First-principles data

* trifluoroacetylacetone (enol) adsorbed on Ir(111), with a quarter layer of O in fcc hollows (2×2), coverage 0.98 per nm², intact: r2SCAN+rVV10 (remark: a bond of the surface opens) shortest bond from adsorbate O to surface Ir 2.16 Å, shortest bond from adsorbate C to surface Ir 2.13 Å, shortest bond from adsorbate C to surface O 1.32 Å, largest change in C-O bond length on adsorption 0.191 Å, largest change in C-C bond length on adsorption 0.186 Å, largest change in O-H bond length on adsorption -0.055 Å